Simulation summary

| compound | case | functional | remark | bond length d(W-H) [angstrom] | W-W bond length (min) [angstrom] | d_max(W–W) [angstrom] | W(surface)-Mo(adsorbate) bond distance [angstrom] |
|---|---|---|---|---|---|---|---|
| bare W(110) | surface W atom (bonded to H and 10 W, and to Mo of the adsorbate; level with the adsorbate-free surface's top heavy atom) beside reacted Mo(NMe2)4 (split into C8H22MoN4 (on W) and 2 × H (on W)), coverage 0.88 per nm² | r²SCAN+rVV10 | other products may be lower | 1.87 | 2.70 | 3.25 | 2.64 |